Simulation summary

| crystal | symmetry | functional | remark | result |
|---|---|---|---|---|
| La3Ti2AlO9 | P-3m1 | DFT (PBE) | - | density of states within about 0.4 eV of the Fermi level 0.389 states/eV per atom; spin polarisation near the Fermi level 12.60 %; largest spin moment on one atom 0.327 μB |
| Ta2Si4C3Ge3 | P3m1 | PET-MAD-S 1.6 (machine-learned potential) | doubtful: it includes the strain energy of another functional's geometry | formation energy 0.3 eV per atom |